Computed values

Si0.5Ge0.5(100)-(2×1), with one H on each dimer atom versus amorphous SiO2 with 4.1 OH per nm², initial uptake of Ge2H6 with no inhibitor, precursor at 10 Pa by transition-state theory on optB88-vdW//r2SCAN+rVV10 (no better than guessing on published processes) (remark: r2SCAN+rVV10 missed its lab check on sticking probabilities; first steps on ideal surfaces, not a film's selectivity; one patch of a glass that a learned potential made; the slab has a lower form; this approach missed its lab check on selectivity) → log10 of the uptake rate on H-terminated SiGe over that on SiO2 (400 °C) -2.2, log10 of the uptake rate on H-terminated SiGe over that on SiO2 (500 °C) -1.9, log10 of the uptake rate on H-terminated SiGe over that on SiO2 (600 °C) -1.6